Simulation summary

With r2SCAN+rVV10, we obtain for Pnma Ni2Si(101) on Cmcm ZrGe2(021) a work of separation of 2.92 J/m², a shortest distance across of 2.31 Å and a contact potential of 0.202 eV.